{"compound": "tetragonal ordered HgSe0.2Te0.8(100) surface", "space_group": "No. 82", "system": "film thickness 15.3 Å", "method": "r2SCAN meta-GGA", "theoretical band gap [eV]": 0.94}
{"compound": "orthorhombic HK3OS4W", "space_group": "No. 31", "system": "selenium atom occupying a sulfur lattice site (site 2 of 3), 1 out of 16", "method": "AM05", "remark": "doubtful: it includes the strain energy of another functional's geometry", "substitution energy [eV]": 0.26}
{"compound": "Cu5In", "space_group": "P-62m", "method": "SOGGA11", "density of states within about 0.4 eV of the Fermi level [states/eV per atom]": 0.285}
{"compound": "orthorhombic hafnium vanadium phosphide HfV2P(100) surface", "space_group": "No. 63", "system": "film thickness 8.3 Å", "method": "r2SCAN meta-GGA", "mean distance to the nearest neighbour [Å]": 2.438, "distance between the film's outermost nuclei [Å]": 6.932, "shortest distance between two atoms [Å]": 2.373}